DFT results

Calculations on V6GaSi (No. 200) with r2SCAN meta-GGA yield a reflectance (450 nm) of 57 %, a reflectance (550 nm) of 60 %, a reflectance (633 nm) of 60 % and a reflectance (650 nm) of 60 %. Calculations on YTiSb (No. 139) with r2SCAN meta-GGA yield an electrons per atom (filled shells, Sb 5p) of 3.9 and a band centre from the Fermi level (filled shells, Sb 5p) of -3.29 eV.